Computed values

| crystal | case | method | remark | Si···O separation of the attacked centre and the leaving atom [angstrom] | r(Si_attacked–H_mol) for the molecule's attacking atom [angstrom] | distance d(H–H) between the molecule's attacking atom and the atom being transferred [angstrom] | d(O_leaving–H_transferred) [angstrom] |
|---|---|---|---|---|---|---|---|
| regular-density glassy SiO2 (structure created by bond switching) | reaction Si-O + H2 → Si-H + H-O of one molecule with one Si-O bond, pre-reaction complex at a representative 1.61 Å Si–O bond, attacked Si coordinated by 4 O, leaving O by 2 Si at 146° to that bond | r2SCAN+rVV10 | the glass is a bond-switching model | 1.60 | 3.40 | 0.74 | 2.31 |